{"compound": "MgLa2Al7", "space_group": "P-4m2, No. 115", "method": "r²SCAN+D3(BJ)-ATM", "density of states within about 0.2 eV of the Fermi level [states/eV per atom]": 0.505}
{"compound": "PdAu2In", "space_group": "P4/mmm, No. 123", "method": "MGGAC", "density of states within about 0.2 eV of the Fermi level [states/eV per atom]": 0.379, "mean Fermi velocity [10⁵ m/s]": 7.982}
{"compound": "MgZnRh2N2", "space_group": "P4/mmm, No. 123", "method": "HSE06 hybrid DFT", "volume [Å³/atom]": 11.9}
{"compound": "Se2I", "space_group": "C2/m, No. 12", "method": "HSE06+D3(BJ)", "theoretical band gap [eV]": 1.03}
{"compound": "CuC2N3", "space_group": "Cmcm", "method": "PET-OMAD-S+D3(BJ) (machine-learned potential)", "volume [Å³/atom]": 12.4}
{"compound": "In3AlNP3", "space_group": "Cm", "method": "DFT (PBEsol)", "remark": "without LO-TO splitting", "highest zone-center phonon [cm-1]": 478}
{"compound": "Rb2HfBr4I2", "space_group": "C2/m", "system": "on the lattice of Rb2TiBr4I2", "method": "r2SCAN meta-GGA", "theoretical smallest direct gap [eV]": 3.086}
{"compound": "Cs4BeSb2", "space_group": "R-3m", "method": "r2SCAN meta-GGA", "volume [Å³/atom]": 50.9}
{"compound": "Mg4NbVAs6", "space_group": "Cm, No. 8", "method": "DFT-LDA", "theoretical band gap [eV]": 0.00}
{"compound": "Rb2SeCl4IBr", "space_group": "I4mm, No. 107", "system": "[100]–[001] shear strain: +0.75%", "method": "DD-r²SCANH", "theoretical band gap [eV]": 3.11}
{"compound": "Co7Al", "space_group": "Fm-3m, No. 225", "method": "DFT (PBEsol)", "lowest optical phonon at the zone centre (negative if imaginary) [cm⁻¹]": 97.86}
{"compound": "GaAl6N3As4", "space_group": "R3m, No. 160", "system": "constrained to the GaAl6N3P4 lattice", "method": "HSE06 hybrid DFT", "theoretical band gap [eV]": 0.00}